DFT results

Within PET-OMAD-S (machine-learned potential), SiGe (I-4m2) (-0.8% isotropic strain within the (001) plane) is found to have a lowest ω_opt(Γ) (< 0 if imaginary) of 79.83 cm^-1.

Within DFT (LDA), Sn5S3Se7 (P3m1) (-3% isotropic strain within the (0001) plane) is found to have an atomic volume of 23 Å³ per atom.

Within DFT-r2SCAN, CdGeO3 (R-3c) is found to have an E_form of -1.6 eV per atom.

Lu2RhCoC2 (Pmmm) (+0.75% isotropic strain within the (100) plane) was studied in PET-OMat-S (machine-learned potential), where its elastic strain energy equals 1.932 meV atom⁻¹ and its mean in-plane stress (negative in compression) equals 2.678 GPa.

Within DFT-r2SCAN, Pb2CoF6 (Cmce) is found to have a largest local magnetic moment (spin contribution) of 2.750 μB.

NaLiNb2O6 (R3) was studied in optB88-vdW, where its electron band mass equals 1.58 mₑ.

LuLaPCl (R3m) was studied in DFT-PBEsol, where its crystal density equals 6.901 g/cm^3, its average nearest-neighbor distance equals 2.738 Å, its lattice parameter along the a axis equals 3.980 Å, its lattice parameter c equals 20.01 Å and its average distance from the La site to its 6 nearest neighbors equals 2.957 Å.

Within SevenNet-l3i5 (machine-learned potential), LaIr2 (Fd-3m) (+1.2% axial strain in the [110] direction) is found to have an elastic strain energy of 1.191 meV atom⁻¹ and a uniaxial stress (tension positive) of 1.630 GPa.

Within DFT-PBE, ferroelectric LiNbO3 is found to have a lattice parameter along the a axis of 5.190 Å, a lattice parameter c of 14.02 Å, a crystal density of 4.506 g/cm^3, an average nearest-neighbor distance of 1.924 Å, a shortest Nb nearest-neighbour distance of 1.884 Å and a maximum first-shell Nb–neighbour separation r_max of 1.884 Å. As measured, LiNbO3 (R3c) has a = 5.148, c = 13.863 Å (trigonal, 298 K) and a density of 4655 kg/m³ (trigonal, 298 K).

Within GFN1-xTB (tight binding), Rh (Fm-3m) is found to have a G_Hill of 85.86 GPa, an aggregate Young's modulus Y (VRH) of 224.4 GPa, an elastic stiffness constant C11 of 298.1 GPa, an elastic stiffness constant C12 of 141.3 GPa, an elastic stiffness constant C44 of 91.19 GPa and a Poisson's ratio ν_H in the Hill approximation of 0.307. Measurements on Rh (Fm-3m) find a shear modulus of 147 GPa (fcc, 298 K, annealed), a Young's modulus of 386 GPa (fcc), a C11 of 413 GPa (fcc, 300 K), a C12 of 194 GPa (single crystal), a C44 of 184 GPa (single crystal) and a Poisson's ratio of 0.26 (fcc, 293 K).

Within DFT-PBEsol, SnCdSe2 (P4/mmm) (+1.2% axial strain in the [001] direction) is found to have a near-Fermi-level density of states (DOS, window half-width ≈ 0.2 eV) of 0.209 states/eV per atom.

GeZrO4 (Pmmn) was studied in GW (G0W0 from PBEsol), where its calculated E_g (direct) equals 2.654 eV.

RuIr3Ni2 (P3m1) was studied in DFT-PBE, where its atomic volume equals 13 Å³ per atom.

Hf2MoCN2 (P3m1) (-1.5% isotropic strain within the (0001) plane) was studied in PET-OMat-S (machine-learned potential), where its atomic volume equals 11 Å³ per atom.

VZn2Ge (P4/mmm) was studied in SevenNet-0 (machine-learned potential) (remark: doubtful: it relaxed to a cell whose proportions differ from the given one's by over 8%; without LO-TO splitting), where its highest optical phonon frequency at Γ equals 254 cm^-1.

A sheet of PbI2 (+1% biaxial strain in its plane) was studied in TPSS, where its elastic strain energy equals 0.618 meV atom⁻¹ and its avg. in-plane σ_2D (tension > 0) equals 0.160 N/m.

Within PW91, SnGe (F-43m) is found to have a G_Hill of 28.83 GPa, an aggregate Young's modulus Y (VRH) of 71.56 GPa, an elastic stiffness constant C11 of 73.61 GPa, an elastic stiffness constant C12 of 32.34 GPa and an elastic stiffness constant C44 of 36.06 GPa.

Within DFT (LDA), Zn2SnGeO6 (R3) (-1.2% isotropic strain within the (0001) plane) is found to have a mean in-plane stress (negative in compression) of -5.256 GPa.

GaAl5P3As3 (P3m1) (-1% isotropic strain within the (0001) plane) was studied in DFT (LDA), where its electron band mass equals 0.33 mₑ.

Within DFT-PBE, CuIn4GaS8 (F-43m) (+2% biaxial strain in the (111) plane) is found to have a calculated band gap of 0.0 eV.

CrVO4-III (-0.5% axial strain in the [001] direction) was studied in PBE+U, where its largest local magnetic moment (spin contribution) equals 2.819 μB. Experimentally, unstrained CrVO4 (Cmcm) has an ordered moment of 2.1 μB (for Cr, 4.2 K).

Within rev-vdW-DF2, In2AlSb3 (Cm) (ordered, space group Cm, 39% unlike pairs) is found to have an atomic volume of 34 Å³ per atom.

Within DFT-PBE, CuPd2AuSn2 (P-3m1) (at 5 GPa) is found to have a calculated band gap of 0.0 eV.

Within DFT-PBE, LiPrTl2 (R-3m) (-3.6% (10-10) biaxial strain, out-of-plane dimension fixed) is found to have a total magnetic moment per atom of 0.0 μB per atom.